DFT results

1. Ca$_2$MgCrO$_6$ in I4/m, #87: r2SCAN (remark: without LO-TO splitting) highest phonon wavenumber at q = 0 (without LO–TO splitting) 794 cm-1
2. ScRhAu$_2$ in I4/mmm, #139: PBEsol (remark: without LO-TO splitting) highest phonon wavenumber at q = 0 (without LO–TO splitting) 236 cm-1
3. NbIrTiAl in F$\bar{4}$3m, #216: HSE06 (remark: not the ground state; without LO-TO splitting) highest phonon wavenumber at q = 0 (without LO–TO splitting) 318 cm-1
4. stannous oxide in P2$_1$3, #198: PBEsol (remark: without LO-TO splitting) highest phonon wavenumber at q = 0 (without LO–TO splitting) 413 cm-1